DFT results

With r2SCAN, we obtain for Rh₄PdPt₂ (R3̄m, no. 166) an orbital-resolved DOS at EF for Rh 4d (eV⁻¹ per Rh atom) of 1.59, an orbital-resolved DOS at EF for Pd 4d (eV⁻¹ per Pd atom) of 1.01 and an orbital-resolved DOS at EF for Pt 5d (eV⁻¹ per Pt atom) of 1.21.
Calculations on La₈Ir₃AuTe₄ (R3̄m, no. 166) with r2SCAN+rVV10 yield an orbital-resolved DOS at EF for La 5d (eV⁻¹ per La atom) of 0.91, an orbital-resolved DOS at EF for La 4f (eV⁻¹ per La atom) of 0.095, an orbital-resolved DOS at EF for Ir 5d (eV⁻¹ per Ir atom) of 0.11, an orbital-resolved DOS at EF for Au 5d (eV⁻¹ per Au atom) of 0.026, an orbital-resolved DOS at EF for Te 5s (eV⁻¹ per Te atom) of 0.013 and an orbital-resolved DOS at EF for Te 5p (eV⁻¹ per Te atom) of 0.23.